Calculated properties

| compound | symmetry | system | theory | typical nearest-neighbour Re–Re separation [angstrom] | typical nearest-neighbor distance from Re to Ni [angstrom] | typical nearest-neighbor distance from Re to Al [angstrom] | typical nearest-neighbour Ni–Ni separation [angstrom] | typical nearest-neighbor distance from Ni to Al [angstrom] | typical nearest-neighbour Al–Al separation [angstrom] |
|---|---|---|---|---|---|---|---|---|---|
| NiAl | Pm3̄m | rhenium atoms randomly occupying nickel lattice sites, concentration 6% on the nickel sublattice, 2.8 per 100 sites overall | PBEsol | 4.51 | 2.87 | 2.52 | 2.83 | 2.46 | 2.84 |